P substituting for Se (site 1 of 5) in Pt4SSe5Te2 (space group P3m1) (1 in 15) was studied in DFT-HSE06, where its density of states within about 0.4 eV of the Fermi energy equals 0.160 states/eV per atom.
Ga2PSb (space group #12) was studied in vdW-DF2, where its density of states within about 0.4 eV of the Fermi energy equals 0.413 states/eV per atom.